First-principles data

gas-phase reaction RhCp(chd) + H2 → RhH(chd) + CpH, chd: 1,3-cyclohexadiene by PBE0-D3(BJ) → imaginary frequency of the transition state (absolute value) 1030 cm-1, length of the cleaving H-H bond at the saddle point 1.256 Å, interatomic distance between rhodium and carbon in the transition state, for the bond that breaks 2.620 Å, TS C-H bond distance (bond being made) 1.466 Å, TS Rh-H bond distance (bond being made) 1.606 Å
clean copper (111) surface, reaction [C6H13S]* + Ru(EtCp)2 → EtCp* + [C6H13S]Ru(EtCp) (Ru(EtCp)2 = bis(ethylcyclopentadienyl)ruthenium) at a full inhibitor layer of hexanethiol (bound by HexSH → C6H13S* + ½ H2; 6.1 per nm²), in-plane cell area 1.48 nm², pressure of the gas 10 Pa by transition-state theory on r²SCAN+rVV10 (remark: not checked against measurements; a structure isn't fully relaxed; an inhibitor lifts off the surface, over an unknown barrier; from a constrained structure, not a true saddle; its electronic state is in doubt; with estimated vibrations) → log10 of the first-order pre-exponential factor for reaction of the adsorbed species in s⁻¹ at 250 °C 13.9, log10 of the rate constant from the adsorbed state in s⁻¹ at 250 °C -53.2
dissociative electron capture by WF<sub>2</sub>(OH) in the gas phase giving WF<sub>2</sub> + OH⁻ by r²SCAN-D4//ωB97X-D3(BJ) (remark: not checked against measurements; a ground state's spin is unsure) → thermochemical threshold E<sub>th</sub>(0 K) 3.13 eV
methylated a-SiO<sub>2</sub> representing SiOCH, with surface densities of 2.8 nm⁻² for Si-CH<sub>3</sub> and 1.4 nm⁻² for OH, H2 adsorbed on a full inhibitor layer of methanesulfonic acid (bound by MeSO3H + OH* → CH3SO3* + H2O; 0.7 per nm²), 1.45 nm² supercell by transition-state theory on rev-vdW-DF2//r²SCAN+rVV10 (remark: r2SCAN+rVV10 missed its lab check on layers' densities and losses; one patch of a glass that a learned potential made; the slab may have a lower form) → Arrhenius E<sub>des</sub> for intact molecular desorption at 250 °C 0.01 eV, log10 of the molecular desorption rate constant in s⁻¹ at 150 °C 11.9, log10 of the molecular desorption rate constant in s⁻¹ at 250 °C 11.9, log10 of the molecular desorption rate constant in s⁻¹ at 350 °C 11.9, log10 of the molecular desorption rate constant in s⁻¹ at 450 °C 11.9
gas-phase ion-pair formation e⁻ + SnH(NMe2)2 → SnH(NMe2)⁺ + NMe2⁻ + e⁻ by r²SCAN-D4//ωB97X-D3(BJ) (remark: not checked against measurements) → thermochemical threshold E<sub>th</sub>(0 K) 8.20 eV
the reaction RuCl4* + Si(CH3)3* → RuCl3* + SiCl(CH3)3* on Ru(0001) by RPBE//rev-vdW-DF2 (remark: close to its periodic image, so may depend on the cell's size; the barrier may be too low, as DFT didn't follow the whole path; only an estimate, as no saddle converged) → E<sub>a</sub> relative to separately adsorbed reactants 2.30 eV
amorphous InGaZnO4 of low density (4.75 g/cm³), O atom (bonded to 1 In, 1 Ga and 2 Zn; 2.91 Å from the defect) at an O vacancy holding one H (charge +1; as H on metal; the missing O was bonded to 1 Ga and 2 Zn; nearest metals Ga at 1.8 Å, Zn at 2.1 Å, Zn at 2.8 Å, In at 3.1 Å and Ga at 3.7 Å) by HSE06 on r²SCAN geometries (remark: such values missed their lab check; a learned potential made the glass) → nuclear quadrupole coupling constant C_Q of ¹⁷O 1.62 MHz
gaseous BMe2(StBu), name: (tert-butanethiolato)dimethylborane by B2GP-PLYP-D3(BJ)//ωB97X-D3(BJ) (remark: not checked against measurements) → vertical ionization energy 9.13 eV, IE_ad 8.53 eV